Calculated properties

Calculations on silicon dangling bond with two N neighbors and one O neighbor, near the interface between Si(001) and Si4O5N2 (1.9 Å into the a-Si4O5N2 from interface 1) with TASK (remark: one site in one model; the same calculation in HSE06 missed its lab check) yield an effective correlation energy U for defect charge q = 0 of 0.92 eV. Calculations on an H atom in an interstitial position near the boundary between monoclinic HfO2(001) and amorphous SiO2 (on the a-SiO2 side, 0.5 Å from interface 2, bonds: 1 O at charge +1, 2 Hf at charge -1) with HISS (remark: one site in one model; the H stays a proton, with its electrons on the stack's own atoms; the same calculation in HSE06 missed its lab check) yield an effective correlation energy U for defect charge q = 0 of -1.74 eV. With HISS, we obtain for oxygen interstitial defect in amorphous In-Ga-Zn oxide of metal composition In:Ga:Zn = 10:1:1 (at a site where it rests at charge 0 as a peroxide ion, with O bonded to In at 2.24 Å, Ga at 2.26 Å, In at 2.27 Å, and O bonded to In at 2.14 Å, In at 2.29 Å) (remark: a learned potential made the glass; not checked against measurements, and a related check on crystals missed; a single hole may be bound too weakly; one site in one model) an effective U parameter (correlation energy) of -0.57 eV. Calculations on the O2 interstitial in amorphous InGaZnO4 with a low mass density of 5.53 g cm⁻³ (site beside a cavity, triplet O2 when q = 0, no metal–O bond at either end) with DD-PBE0 (remark: a learned potential made the glass; not checked against measurements, and a related check on crystals missed; one site in one model; includes a lasting rearrangement of the glass) yield an effective U parameter (correlation energy) of 0.80 eV.